Calculated properties

According to HSE06 hybrid DFT, Eu<sub>Zn</sub> in Mg<sub>2</sub>ZnS<sub>3</sub> (Cc) has a trap level E<sub>t</sub> − E<sub>v</sub> (+1/0) of 1.02 eV and a trap depth E<sub>c</sub> − E<sub>t</sub> (+1/0) of 3.08 eV.
According to r²SCAN+rVV10 with HSE06 band edges, O on Se's site in zinc-blende MgSe (F-43m) has a number of unpaired spins in charge state +1 of 1 and a number of unpaired spins in charge state 0 of 0.00.
According to r2SCAN meta-GGA, TbCo2B2 (001) (I4/mmm, #139) (outermost layer B, subsurface 2 Co) has a work function of 5.5 eV.
At the r²SCAN+rVV10 with HSE06 band edges level, Hg<sub>Cs</sub> in CsLiHgTe<sub>2</sub> (I-4m2) (at the allowed chemical potentials that minimize its formation energy) (remark: further charges may be stable) shows a formation energy with the Fermi level at midgap of 0.59 eV.
According to r2SCAN meta-GGA, O on S's site next to interstitial H in 2H-MoS2 (P63/mmc) has a trap level E<sub>t</sub> − E<sub>v</sub> (+1/0) of 0.82 eV.
At the r2SCAN meta-GGA level, CePd2As2 (103) (I4/mmm, #139) (outermost layer Pd, subsurface As) shows a work function of 3.9 eV.
At the HSE06 hybrid DFT level, a (010)-oriented InGa<sub>2</sub>Cl<sub>7</sub> surface (Pna2<sub>1</sub>) (terminated by Cl over half a layer of Cl and Cl, from the bulk band edges) shows an ionization potential of 7.4 eV.
At the r2SCAN meta-GGA level, the (001) surface of EuCuOSe (P4/nmm) (ending in half a plane of Se over 2 Cu) shows a work function of 5.5 eV.
At the PBE0 level, the (C<sub>O</sub>–F<sub>O</sub>) defect complex in alpha-quartz SiO<sub>2</sub> (remark: C_O–F_O(+1) has rearranged away from the named sites; C_O–F_O(0) has rearranged away from the named sites) shows a trap level E<sub>t</sub> − E<sub>v</sub> (+1/0) of 1.85 eV.
At the r²SCAN+rVV10 with HSE06 band edges level, O<sub>Cl</sub> in InSb<sub>2</sub>S<sub>4</sub>Cl (C2/m) (at the allowed chemical potentials that minimize its formation energy) shows a charge-state 0 formation energy (E<sub>F</sub> at the VB maximum) of 1.91 eV and a charge-state -1 formation energy (E<sub>F</sub> at the VB maximum) of 1.92 eV.
According to HSE06 hybrid DFT, the (S<sub>P</sub>–V<sub>P</sub>) defect complex in zinc blende GaP (remark: the host may rearrange around S_P–v_P(0); S_P–v_P can rearrange into a lower defect) has a metastable trap level E<sub>t</sub> − E<sub>v</sub> (+1/0) of 0.67 eV and a metastable trap depth E<sub>c</sub> − E<sub>t</sub> (+1/0) of 1.57 eV.
At the r2SCAN meta-GGA level, a random solid solution of Sc<sub>0.5</sub>Al<sub>0.5</sub>B<sub>2</sub> (P6/mmm) shows a mixing energy per atom (ΔE<sub>mix</sub>) of 1.8 meV per atom, a regular-solution interaction parameter of 0.021 eV per shared site, a density of 3.45 g/cm3 and a volume in excess of the Vegard's law prediction of 0.1 %.
At the HSE06 hybrid DFT level, the (F<sub>O</sub>–V<sub>O</sub>) defect complex in HfSiO<sub>4</sub> (I4<sub>1</sub>/amd) shows a trap level E<sub>t</sub> − E<sub>v</sub> (−2/−3) of 6.74 eV and a trap depth E<sub>c</sub> − E<sub>t</sub> (−2/−3) of 0.50 eV.
At the r²SCAN+rVV10 level, NaOH·H<sub>2</sub>O (Pbca) shows an overall nucleus-to-nucleus thickness of the 2D sheet of 4.94 Å, a repeat distance per layer in the bulk of 5.62 Å and a shortest interatomic distance between layers of 2.02 Å.
At the HSE06 hybrid DFT level, the (Cl<sub>O</sub>–Zn<sub>Cu</sub>) defect complex in cuprite (Cu<sub>2</sub>O) (remark: Cl_O–Zn_Cu(+2) is lower with its parts further apart) shows an E<sub>bind</sub> (p-type limit, E<sub>F</sub> = E<sub>v</sub>, positive means attraction) of -0.83 eV.
According to r²SCAN with HSE06 band edges, As<sub>B</sub> in cubic BAs (F-43m) (remark: further charges may be stable) has an emission linewidth at room temperature for electron capture by the +2 charge state of 0.19 eV.
At the r2SCAN meta-GGA level, the (100) surface of Hf7ZrO16 (P-1) (ending in 2 O over 2 O and Hf2O2, from the bulk band edges) shows an electron affinity χ of 1.9 eV.
At the r2SCAN meta-GGA level, a (001)-oriented CaMnFeP<sub>2</sub> surface (I-4m2) (terminated by half a layer of Ca over P) shows an atom-projected moment m of the Fe atoms closest to the surface of 2.45 μ_B and an atom-projected moment m of the Mn atoms closest to the surface of 3.27 μ_B.
At the r2SCAN meta-GGA level, the (La<sub>Hf</sub>–H<sub>i</sub>) defect complex in monoclinic HfO<sub>2</sub> (P2<sub>1</sub>/c) shows a trap level E<sub>t</sub> − E<sub>v</sub> (+1/0) of -0.07 eV and a trap level E<sub>t</sub> − E<sub>v</sub> (0/−2) of 3.35 eV.
At the r2SCAN meta-GGA level, a random solid solution of Ta<sub>0.267</sub>Fe<sub>0.733</sub>B (Cmcm) shows a V/N of 9 Å³/atom.
At the r²SCAN with HSE06 band edges level, Ga on S's site in monoclinic Ga2S3 (Cc) (site 4a at 0.2 0.09 0.63) (remark: further charges may be stable) shows a trap level E<sub>t</sub> − E<sub>v</sub> (+3/+1) of 0.51 eV, a trap depth E<sub>c</sub> − E<sub>t</sub> (+3/+1) of 2.43 eV, a trap level E<sub>t</sub> − E<sub>v</sub> (+1/0) of 1.65 eV, a trap depth E<sub>c</sub> − E<sub>t</sub> (+1/0) of 1.29 eV, a trap level E<sub>t</sub> − E<sub>v</sub> (0/−1) of 2.02 eV and a trap depth E<sub>c</sub> − E<sub>t</sub> (0/−1) of 0.93 eV.
At the r²SCAN+rVV10 with HSE06 band edges level, V<sub>Se</sub> in Mg<sub>2</sub>HgCdSe<sub>4</sub> (I-42m) (at the allowed chemical potentials that minimize its formation energy) (remark: further charges may be stable) shows a formation energy with the Fermi level at midgap of 2.07 eV.
At the HSE06 hybrid DFT level, a (10-1)-oriented surface of Zn<sub>2</sub>(BO<sub>3</sub>)(OH) (P2<sub>1</sub>) (terminated by OH over Zn, from the bulk band edges) shows an ionization potential of 6.5 eV.
According to HSE06 hybrid DFT, a (100)-oriented SrS<sub>2</sub> surface (I4/mcm) (terminated by S over Sr, from the bulk band edges) has an electron affinity χ of 2.6 eV.
According to HSE06 hybrid DFT, the (Y<sub>Ge</sub>–H<sub>i</sub>) defect complex in alpha-quartz GeO<sub>2</sub> (P3<sub>1</sub>21) (remark: the host may rearrange around Y_Ge–H_i(+2)) has a trap level E<sub>t</sub> − E<sub>v</sub> (+2/+1) of 0.74 eV and a trap depth E<sub>c</sub> − E<sub>t</sub> (+2/+1) of 4.72 eV.
According to r2SCAN meta-GGA, a (21-34)-oriented Nb<sub>2</sub>O<sub>3</sub> surface (R-3) (terminated by Nb<sub>2</sub>O<sub>3</sub> over Nb<sub>2</sub>O<sub>3</sub>, from the bulk band edges) has an electron affinity χ of 3.0 eV.
At the r2SCAN meta-GGA level, a dilute Co solute in Ti8AlC4 (I4/m) (remark: it replaces Al) shows a solution energy at the solubility limit of 1.18 eV, a solute relaxation volume of -4.0 Å³ per solute atom and an impurity moment μ<sub>imp</sub> of 1.9 μ_B.
At the r2SCAN meta-GGA level, a (001)-oriented La<sub>2</sub>PtO<sub>2</sub> surface (I4/mmm) (terminated by half a layer of Pt over La, from the bulk band edges) shows an ionization potential of 4.9 eV.
At the HSE06 hybrid DFT level, a (100)-oriented Ho<sub>3</sub>GaO<sub>6</sub> surface (Cmc2<sub>1</sub>) (terminated by half a layer of O over Ho, half a layer of O and HoGaO<sub>2</sub>, from the bulk band edges) (remark: 4f levels left out) shows an ionization potential of 6.7 eV.
According to r²SCAN with HSE06 band edges, Pr<sub>i</sub> in aragonite-type PrBO<sub>3</sub> (at the allowed chemical potentials that minimize its formation energy) has a charge-state +3 formation energy (E<sub>F</sub> at the VB maximum) of -5.12 eV, a charge-state +2 formation energy (E<sub>F</sub> at the VB maximum) of -1.18 eV, a charge-state +1 formation energy (E<sub>F</sub> at the VB maximum) of 3.48 eV, a charge-state 0 formation energy (E<sub>F</sub> at the VB maximum) of 8.36 eV, a charge-state -1 formation energy (E<sub>F</sub> at the VB maximum) of 13.53 eV and a charge-state -2 formation energy (E<sub>F</sub> at the VB maximum) of 18.82 eV.
At the r2SCAN meta-GGA level, the (111) surface of YNiB4 (I4/mmm) (ending in 3 B over 4 B) shows a vertical relaxation of surface boron (negative towards the centre of the slab) of -0.18 Å.
At the r²SCAN+rVV10 level, a (100)-oriented AgIn<sub>3</sub>Sb<sub>2</sub>Te<sub>2</sub> surface (P-4m2) (terminated by AgInSbTe over In<sub>2</sub>SbTe) shows a work function of 4.8 eV.